Simulation summary

4H-silicon carbide, Si-H pair (Si(C)–Hᵢ), at the h site of C, total magnetic moment 1 μ_B for q = 0 and 0 μ_B for q = -1, metastable configuration for q = -1
functional: hybrid DFT (HSE06)
remark: one charge is never the lowest (negative U); such energies were too low in their lab check
vertical emission energy if radiative (electron capture at charge 0): 0.56 eV
vertical photoionization energy (electron release from charge -1): 2.16 eV
vertical emission energy if radiative (hole capture at charge -1): 0.98 eV
vertical photoionization energy (hole release from charge 0): 2.58 eV

monoclinic zirconium dioxide [No. 14], substitutional Se on the O site, O site surrounded by 3 Zr atoms averaging 2.09 Å away, m_tot(q = +1) = 1 μB, m_tot(q = 0) = 0 μB
functional: hybrid DFT (HSE06)
remark: it has rearranged away from the named sites; one charge is never the lowest (negative U); such energies were too low in their lab check
vertical emission energy if radiative (electron capture at charge +1): 2.03 eV
vertical photoionization energy (electron release from charge 0): 4.27 eV

wurtzite gallium(III) nitride, Mn-vacancy pair (Mn(Ga)–Va(N)), spin magnetic moments of 4 and 5 μB in charge states +1 and 0, respectively, metastable in charge state +1
functional: DFT (r2SCAN)
remark: such energies were too low in their lab check
vertical emission energy if radiative (electron capture at charge +1): 1.05 eV
vertical photoionization energy (electron release from charge 0): 2.32 eV
vertical photoionization energy (hole release from charge +1): 1.31 eV

hexagonal lanthana, substitutional Cu on the La site, total magnetic moment 2 μB for q = +2 and 1 μB for q = +1
functional: HISS
remark: it has rearranged away from the named sites; the same atoms are lower as another defect; such values missed their lab check
vertical emission energy if radiative (electron capture at charge +2): 3.58 eV

beta-gallium(III) oxide, H-O pair (Hᵢ–Oᵢ), total magnetic moment 1 μB for q = +2 and 0 μB for q = +1
functional: DFT (r2SCAN)
remark: the pair isn't bound at some charges; such energies were too low in their lab check
vertical emission energy if radiative (electron capture at charge +2): 1.42 eV

diamond cubic silicon, Ga-Se pair (Ga(Si)–Se(Si)), total magnetic moment 0 μB for q = +1 and 1 μB for q = 0
functional: DD-r²SCAN
remark: such values missed their lab check
vertical emission energy if radiative (electron capture at charge +1): 0.21 eV
vertical photoionization energy (electron release from charge 0): 0.30 eV
vertical emission energy if radiative (hole capture at charge 0): 0.85 eV
vertical photoionization energy (hole release from charge +1): 0.93 eV

monoclinic hafnia [No. 14], C-vacancy pair (C(O)–Va(O)), O sites: CN = 4 to Hf, d_avg = 2.20 Å, and CN = 3 to Hf, d_avg = 2.08 Å, M = 0 μB (q = +2), 1 μB (q = +1), metastable at q = +2
functional: DD-r²SCAN
remark: one charge is never the lowest (negative U); a lower electronic state was found; the host also self-traps holes; such values missed their lab check
vertical emission energy if radiative (hole capture at charge +1): 0.65 eV
vertical photoionization energy (hole release from charge +2): 5.61 eV

bixbyite yttria, vacant Y site, Y site surrounded by 6 O atoms averaging 2.28 Å away, m_tot(q = 0) = 1 μB, m_tot(q = -1) = 0 μB
functional: DD-r²SCAN
remark: one charge is never the lowest (negative U); the host also self-traps holes; such values missed their lab check
vertical emission energy if radiative (hole capture at charge -1): 1.09 eV
vertical photoionization energy (hole release from charge 0): 4.39 eV